DFT results

Calculations on C1 N3 Nb2 Ta2 in P-3m1 with DFT-PBEsol yield an electronic DOS in a window of about ±0.2 eV centered on the Fermi energy of 0.352 states/eV per atom.

Calculations on a Ba1 Ge1 In1(11-20) slab in P3m1 (9.1 Å thick film) with DFT-PBEsol yield an electronic DOS in a window of about ±0.2 eV centered on the Fermi energy of 0.689 states/eV per atom.

With DFT (r2SCAN), we obtain for an Ag1 Sc1 Y2(110) slab in P4/mmm (4.9 Å thick film) an electronic DOS in a window of about ±0.2 eV centered on the Fermi energy of 1.425 states/eV per atom.

With DFT-PBEsol, we obtain for a Co4 Ni1 Pd2(11-20) slab in R3m (5.1 Å thick film) an electronic DOS in a window of about ±0.2 eV centered on the Fermi energy of 1.131 states/eV per atom, a DOS spin polarization near EF of -70.35 % and a largest local spin magnetic moment μ_spin of 2.026 Bohr magnetons.

Calculations on a (001) slab of Ge1 Pt4 Y1 (ca. 14 Å thick, in the ordered crystal's own setting, outermost Y sites occupied by La) with DFT-PBEsol yield an electronic DOS in a window of about ±0.2 eV centered on the Fermi energy of 0.397 states/eV per atom.

With DFT (r2SCAN), we obtain for Pd5 Zn4 Zr1 in P4/mmm an electronic DOS in a window of about ±0.2 eV centered on the Fermi energy of 0.437 states/eV per atom.

Calculations on an Al4 Pd1 Si1(110) slab in I4_1/amd (10.5 Å thick film) with DFT (r2SCAN) (remark: doubtful) yield an electronic DOS in a window of about ±0.2 eV centered on the Fermi energy of 0.323 states/eV per atom.

Calculations on the (100) surface of Fe2Pd3Ni in C2/m (3.9 Å film) with BEEF-vdW yield an electronic DOS in a window of about ±0.2 eV centered on the Fermi energy of 1.121 states/eV per atom, a DOS spin polarization near EF of -71.21 % and a largest local spin magnetic moment μ_spin of 3.234 Bohr magnetons.

Calculations on an Au1 Ni1 Sn4(001) slab in P2_1/c (13.2 Å thick film) with GAM (remark: doubtful) yield an electronic DOS in a window of about ±0.2 eV centered on the Fermi energy of 0.568 states/eV per atom.

With MS1, we obtain for the (110) surface of ScZrPtPd in F-43m (4.6 Å film) an electronic DOS in a window of about ±0.2 eV centered on the Fermi energy of 0.810 states/eV per atom.

With DFT-PBEsol, we obtain for a Hf1 Pd2 Pt1(100) slab in I4/mmm (5.9 Å thick film) an electronic DOS in a window of about ±0.2 eV centered on the Fermi energy of 0.517 states/eV per atom.

With DFT (r2SCAN), we obtain for an In2 Te1(001) slab in C2/m (6.2 Å thick film) (remark: doubtful) an electronic DOS in a window of about ±0.2 eV centered on the Fermi energy of 0.368 states/eV per atom.